Calculated properties

Q: What does HSE06-D3(BJ)//r2SCAN+rVV10 with a ωB97M-V cluster correction give for the reaction Al-O-H* + SiMe3(NMe2) → Al-O-SiMe3* + HNMe2 (next cycle's ligand exchange; following O-H* + AlMe3 → O-AlMe2* + CH4 and then O-AlMe2* + H2O → O-AlMe(OH)* + CH4 and then O-AlMe(OH)* + H2O → O-Al(OH)2* + CH4; the grafted Al is bonded to one O and one OH of the surface) on α-cristobalite SiO2(101) with 4.9 single silanols per nm² (1.63 nm² cell) (remark: not checked against measurements; includes a rearrangement of the surface; the starting surface has a lower form)?
A: The energy change on reactant adsorption (adsorbed minus separated) is -1.31 eV.

Task: estimate the r2SCAN+rVV10 result for the etch step (*N)2(*NH)SiF + HF(g) → (*N)2SiF2···*NH2 (HF adding across the Si-N back bond (to *NH), with a neighbouring group of the surface as the proton's relay) on β-Si3N4(0001) with 6.0 NH2 and 6.0 NH per nm² (1.50 nm² cell) (remark: not checked against measurements).
Answer: energy of adsorption before the reaction step (negative if bound) -0.82 eV

Task: estimate the HSE06-D3(BJ)//r2SCAN+rVV10 result for the reaction SiF4(g) → SiF3* + F* (dissociative adsorption) at neighbouring atoms of two dimers in one row (bare Si and bare Si) on otherwise H-covered Si(001) with a (2×1) reconstruction (2.36 nm² cell) (remark: not checked against measurements).
Answer: energy of adsorption before reaction, with negative values for bound states -0.29 eV and reaction energy with the separated reactants as the zero of energy, to the product -2.15 eV

Task: estimate the r2SCAN+rVV10 result for the reaction SiH3CH3(g) + H* → SiH2CH3* + H2(g) (exchange with a surface group; the two bonds swap partners) at a surface Ge atom on H-terminated Ge(111) (1.25 nm² cell) (remark: not checked against measurements).
Answer: energy of adsorption before reaction, with negative values for bound states -0.17 eV, E_rxn (separated products vs. separated reactants) -0.34 eV, reaction energy from separated reactants to adsorbed products, before desorption -0.36 eV and E_des of the gaseous product 0.03 eV